DFT results

formula & space group & case & functional & remark & result \\
\hline
unmodified ruthenium (0001) & - & ordered monolayer of the carboxylic acid C13H26O2 (R-COOH → RCOO* + ½ H2, R = dodecyl), areal density 5.29 nm⁻², 1-molecule supercell & rev-vdW-DF2 & - & number of gauche defects in the tails 0 per cell; mean number of surface anchoring bonds 2 per molecule; average O–Ru bond length (molecule–surface) 2.10 Å \\
Rh2Sb & Pnma, orthorhombic & r2SCAN-optimized geometry with lattice parameters b < a < c & LAK + Boltzmann transport with a constant mean free path & the same calculation in r2SCAN missed its lab check & ordinary Hall coefficient R0 at 295 K in a weak field parallel to a (negative for electron-like carriers) 1.82 ×10⁻¹⁰ m³/C; ordinary Hall coefficient for B ∥ b and ωcτ ≪ 1 at 295 K (RH < 0 for electrons) 7.11 ×10⁻¹⁰ m³/C; ordinary part of the weak-field Hall coefficient at 295 K for H//c (RH < 0 if electron-like) 1.78 ×10⁻¹⁰ m³/C; low-field ordinary Hall constant at 295 K, averaged over field directions (positive if hole-like) 3.57 ×10⁻¹⁰ m³/C \\
monoclinic ZrO2 & P21/c & Cl on O's site next to a vacancy of O, charge -2, spin 1/2, on the O site with 4 Zr at a mean 2.21 Å and the O site with 3 Zr at a mean 2.09 Å, about C1 symmetry, nucleus: Zr with 6 O at 2.06 to 2.26 Å, 3.47 Å from the atom with the most spin & r2SCAN on HSE06 geometries & not checked against measurements & CQ(⁹¹Zr) -39.6 MHz \\
a single Ru adatom on one layer of pseudomorphic Rh on Cu(111) & - & - & RPBE & the same calculation in r2SCAN+rVV10 missed its lab check on metal adatoms; functionals disagree on its spin; the added element's arrangement is assumed & adatom adsorption energy, E_ads = E(slab+atom) − E(slab) − E(atom) -3.890 eV \\
alpha-Al2O3 & R-3c & P on Al's site, net spin 1 μB at charge +1 and 0 μB at charge 0 & HISS & one charge is never the lowest (negative U); such values missed their lab check & emission linewidth at 0 K for electron capture by the +1 charge state 0.93 eV; free-to-bound emission linewidth at 0 K (hole capture in charge state 0) 0.83 eV \\
amorphous Ga2O3 (a-Ga2O3) & - & Ga atom (with a share of the trapped electrons; neighbours O at 1.85, 1.92 and 1.97 Å; nearest metal Ga at 2.41 Å; 2.47 Å from the defect) at interstitial H (charge -1; as a hydroxyl; nearest metals Ga at 2.4 Å, Ga at 2.5 Å, Ga at 2.5 Å, Ga at 2.6 Å and Ga at 2.9 Å) & r2SCAN ΔSCF & not checked against measurements; a learned potential made the glass; metals trap two of the electrons, and in HSE06 such forms are almost never as stable as charge +1; without the cell's charged background, about 0.2 eV higher per unit of positive charge & XPS chemical shift ΔEb of the Ga 2p level relative to its mean in the defect-free film -0.23 eV \\
gas-phase dissociative ionization e⁻ + HfCl2(NMe2) → HfCl2 + NMe2⁺ + 2 e⁻ & - & - & CCSD(T)//ωB97X-D3(BJ) & not checked against measurements; spin-contaminated; a ground state's spin is unsure; the ion is taken intact, though it has a lower isomer & Eth (thermochemical, 0 K) 13.05 eV \\
polar orthorhombic HfO2 & Pca2_1, orthorhombic & C incorporated on the O sublattice, charge +1, spin 1/2, on the O site with 4 Hf at a mean 2.18 Å, about C1 symmetry, nucleus: O with 1 C at 1.44 Å and 4 Hf at 2.13 to 2.74 Å, 1.44 Å from the atom with the most spin & r2SCAN on HSE06 geometries & the electron may be partly the host's own & quadrupolar coupling constant χ of oxygen-17 -7.98 MHz; Voronoi atomic spin population ρ 0.101 electrons \\
CuAl2 & I4/mcm, tetragonal & vacancy-mediated migration of Ta, occupying the Al lattice site, associated with a missing Al atom & optB86b-vdW on r2SCAN geometries & not checked against measurements; activation energies built on it missed their lab check & migration barrier within the (110) plane 1.34 eV; upper bound on the migration barrier for three-dimensional diffusion 2.88 eV; highest transition-state energy among the impurity hops, referenced to the ground-state impurity–vacancy complex 1.34 eV \\
low-density amorphous InGaZnO4 (4.75 g/cm³) & - & O atom (bonded to 2 In and 2 Zn; 2.98 Å from the defect) at interstitial H (charge +1; as a hydroxyl; nearest metals In at 2.6 Å, In at 2.6 Å, Zn at 2.8 Å, In at 2.8 Å and Zn at 3.0 Å) & HSE06 on r2SCAN geometries & such values missed their lab check; a learned potential made the glass & C_Q (e²qQ/h) of ¹⁷O -1.83 MHz \\
diamond cubic Si & Fd-3m & interstitial W, charge +1, spin 1/2, about C3v symmetry, nucleus: Si with 4 Si at 2.35 to 2.36 Å, 4.53 Å from the atom with the most spin, mean of 3 alike & PBEsol on HSE06 geometries & sensitive to the k-mesh; the isotropic part lacks core polarization & Si-29 contact hyperfine constant -8.19 MHz; axial spin-dipolar term b of the ²⁹Si A-tensor (A∥ = a_iso + 2b) -0.45 MHz \\
HCl adsorbed on α-cristobalite SiO2(101) with 4.9 NH2 per nm² & - & coverage 0.61 per nm², reacted: split into Cl (unbound) and H (on N), 1 Cl-H bond opened & RPBE-D3//r2SCAN+rVV10 & not checked against measurements; the surface is metastable, as it has a lower form; other products may be lower & E_ads for reactive adsorption from the gas phase (negative if exothermic) -0.66 eV \\
In-doped zinc-blende GaN (4.17% of cations replaced) & - & unstressed, disorder represented by a single Ga46In2N48 quasirandom cell & DFT (LDA) & not checked against measurements & E − Ewz 10.9 meV per formula unit \\
dissociation of TeH(NCO) into Te(NCO) and H in the gas phase & - & - & CCSD(T)//ωB97X-D3(BJ) & not checked against measurements & bond dissociation energy D_0 2.59 eV \\
layered hexagonal phase of Al0.67Sc0.33N with a lanthanum cation fraction of 16.7%, constrained to stay flat & - & wz (0001) in-plane lattice, ε∥ = 0%, 1 SQS, Al24Sc16La8N48 & DFT-r2SCAN & not checked against measurements & energy relative to the wurtzite film 256.9 meV per formula unit \\
solid RhF6 & - & molecular crystal, space group Pnma, 4 formula units per primitive cell, hypothetical packing copied from the Ir analogue & r2SCAN+rVV10//rev-vdW-DF2 & the same calculation in rev-vdW-DF2 missed its lab check on differences between like compounds & ΔE_sub (static, no vibrations) 55.1 kJ/mol; molar enthalpy of sublimation at T = 298 K 50.1 kJ/mol \\
CdTe & F-43m & slip by 1/2[1-10] on (111), in the shuffle set, with 2×10²⁰ free holes per cm³ & DFT-r2SCAN & - & magnitude of the slip vector 4.637 Å \\
AlN & P6_3mc, hexagonal & ordered alloy with Mn substituting for 1 of 8 Al atoms, wurtzite, charge-neutral Al7MnN8 supercell, space group P3m1, (10-10)[-12-10] shear, other stress components relaxed & DFT-PBEsol & not checked against measurements; earlier instabilities weren't tested & ideal shear strength (first maximum of the true stress) 12.8 GPa; engineering shear strain at peak shear stress 20 %; Δτ_ideal/τ_ideal(pure host) -23.8 % \\
polar orthorhombic (Pca21) ZrO2 with Al on 6.25% of the cation sites, compensating vacancies on 1.56% of the O sites and uncompensated vacancies on 3.12% of the O sites & - & stress-free, one quasi-random Zr30Al2O61 cell, single domain, axis 1 the long one and 3 along the polarization as counted from fluorite & DFT (LDA) & not checked against measurements & elastic tensor component C44 73 GPa; elastic tensor component C55 64 GPa; elastic tensor component C66 105 GPa \\
clean NiSi(010) surface (indexed in Pnma with b as the shortest axis) & - & C atom (bonded to 3 H and Pt; C-Pt 2.11 Å) of intact adsorbed Pt(MeCp)Me3, surface coverage 0.89 nm⁻² & RPBE ΔSCF on r2SCAN+rVV10 geometries & its lab check passed, but had no case like this; the thin slab distorts; the surface is metastable, as it has a lower form; partly dissociated, with a bond stretched by over 18%; at best metastable, as a reacted form is lower; a charge-transfer final state, so the main line may lie higher & C 1s binding energy (referenced to the Fermi level, calibrated to one measured line) 283.24 eV \\
HfO2 on indium-terminated (001) InAs & - & Hf atom (bonded to 7 O at 1.92 to 2.53 Å; 3.5 Å into the amorphous HfO2 from the interface) in a stack & r2SCAN ΔSCF on HSE06 geometries & atoms' shifts narrowly missed their lab check; one small model of the interface; the frozen core made Hf's shifts 21% too large in test molecules & Hf 4f core-electron binding energy shift (ΔCEBE), with the a-HfO2 interior average set to zero -0.16 eV \\
gaseous Ti(vinyl)4 & - & name: tetravinyltitanium & ωB97X-D3(BJ) & - & Hirshfeld partial charge on titanium 0.48 e; least positive Hirshfeld charge on one vinyl ligand -0.17 e; most positive Hirshfeld charge on one vinyl ligand -0.11 e \\
Al(111)/wz-Al0.67Sc0.33N(0001)/Al(111) heterostructure under short-circuit conditions & - & 12 cation layers, ordered zigzag chains of the minority cation, mismatch taken up by straining the fcc Al, abrupt interfaces, no domain walls & r2SCAN+rVV10 & this method missed its lab check; an electrode reconstructed; includes any change in the interface's bonding & switching-induced shift of the electron injection barrier (P away from minus toward the electrode) -0.21 eV; n-type Schottky barrier shift for P away from the electrode relative to P toward it, rescaled to a thick ferroelectric layer -0.21 eV; effective screening length of the electrodes -0.009 Å \\
gas-phase reaction Zr(OMe)3(SMe) → Zr(OMe)3 + SMe & - & - & a collision-limit estimate on ωB97M(2)//PBE0-D3(BJ) & not checked against measurements & log10(k∞,max/s⁻¹) at 200 °C -19.7; log10(k∞,max/s⁻¹) at 300 °C -12.9; log10(k∞,max/s⁻¹) at 400 °C -8.0 \\
Al(CH3CH(CH2)CH3)2(N(CH3)2) adsorbed on Al-terminated γ-TiAl(110) & - & - & rev-vdW-DF2 & - & vibrational zero-point energy change accompanying adsorption 0.02 eV; Bader net charge Q_ads -0.61 e; ΔWF on adsorption, 1.83 nm² per adsorbate -0.26 eV; largest harmonic frequency of the adsorbed species 3003 cm^-1 \\
intermediate in the aqueous oxidation of the Ge-Si bond of GeH2(SiH3)-SiH3 (a cluster model of SiGe) by HO2⁻ & - & 6 further explicit waters, etchant at 1 mol/L, multistep oxidation; at this point: with the bond whole & ωB97M-V/SMD//B3LYP-D4 & - & Wiberg bond order between the central Ge and the leaving Si 0.72; IAO charge on the central Ge atom -0.12 e; IAO charge on the leaving Si 0.69 e \\
W(110) (clean surface) & - & surface W atom (bonded to 2 H and 10 W; level with the adsorbate-free surface's top heavy atom) beside reacted PH3 (split into HP (on W) and 2 × H (on W)), surface coverage 0.88 nm⁻² & r2SCAN on r2SCAN+rVV10 geometries & other products may be lower & Bader charge on W in the ground state 0.24 e; QTAIM charge of W in the presence of the core hole, including the hole's charge -0.34 e \\
amorphous In-Ga-Zn oxide (In:Ga:Zn = 3:1:1) & - & O atom (bonded to 1 In and 3 Zn at 1.94 to 2.12 Å), defect-free, quenched sample 3 & HSE06 on r2SCAN geometries & such values missed their lab check; a learned potential made the glass & C_Q (e²qQ/h) of ¹⁷O 3.16 MHz \\
BHCl2* dissociation to BHCl* + Cl* at the (110) surface of molybdenum & - & - & optB88-vdW//rev-vdW-DF2 & the same calculation in rev-vdW-DF2 missed its lab check & barrier height from the adsorbed reactant to the transition state 0.05 eV; saddle-point energy with respect to the gaseous reactant -2.27 eV \\
aqueous complexation of [Ni(H2O)6]²⁺ by C10H8N2 yielding [Ni(C10H8N2)(H2O)4]²⁺ + 2 H2O & - & ligand, in any protonation state: 2,2′-bipyridine & r2SCAN-D4/SMD//B3LYP-D4 with 12 explicit outer waters & the same calculation in ωB97M-V/SMD missed its lab check; the method's mean absolute error on like measurements is 1.9 log units & log10 of the stability constant at 25 °C 11.2 \\
reaction W((CH3)3CN)2(N(CH3)2)2* → W(CH3C(CH2)(CH3)N)((CH3)3CN)(N(CH3)2)2* + H* on Si-terminated tetragonal WSi2(112) & - & - & r2SCAN+rVV10//rev-vdW-DF2 & this method puts whole depositions too far uphill & reaction energy relative to isolated adsorbed species, without coadsorbate interactions -1.06 eV \\
the reaction TaCpN* → TaN* + (Cp)* on N-terminated ε-TaN(10-11) & - & - & r2SCAN+rVV10//rev-vdW-DF2 & the same calculation in rev-vdW-DF2 missed its lab check & barrier height from the adsorbed reactant to the transition state 2.51 eV \\